Computed values

bare monoclinic-phase HfO2 (001) substrate, surface O atom (bonded to 3 Hf; 2.7 Å below the adsorbate-free surface's top heavy atom) beside intact adsorbed Cl2, coverage 0.95 per nm²
functional: r2SCAN+rVV10
remark: the surface is metastable, as it has a lower form; partly dissociated, with a bond stretched by over 18%; at best metastable, as a reacted form is lower; a bond of the surface opens
shortest O–Hf bond length: 2.02 Å
max. O-Hf bond distance: 2.22 Å